Calculated properties

Within DFT (PBEsol), the (001) face of pyrite-type nickel disulphide (5.5 Å film) (remark: doubtful) is found to have a min. internuclear distance of 2.133 Å.

A slab cut parallel to the (010) plane of iron diantimonide (FeSb₂) (about 13 Å thick) was studied in DFT (PBE), where its net magnetization equals 0.41 μB per atom.

Sn incorporated on the In sublattice (next to 1 P and 3 Sb) in trigonal In₃PSb₂ (P3m1) (1 in 12) was studied in SCAN, where its density of states within about 0.4 eV of the Fermi energy equals 0.120 states/eV per atom.

Within DFT (PBE), monoclinic ordered Sn₀.₅Si₀.₅O₂ (C2) is found to have an enthalpy of formation of -2.04 eV/atom.